With DFT (PBEsol), we obtain for TiCo2CuAlGa (space group Pmm2) (superlattice with a 1 + 1 repeat) a DOS near EF (about ±0.4 eV) of 0.580 states/eV per atom. With SevenNet-l3i5 (machine-learned potential), we obtain for BaSiGe (space group P2/m) (superlattice with a 1 + 1 repeat) an average volume per atom of 27.5 Å3/atom. Calculations on MgAgHf2Zr2Pd2 (space group P4mm) (superlattice with a 1 + 1 repeat) with PET-MAD-S 1.6 (machine-learned potential) yield a compression modulus of 87 GPa. With r2SCAN+D3(BJ), we obtain for Sn4S5Se2Te (space group P3m1) an average volume per atom of 24.9 Å3/atom.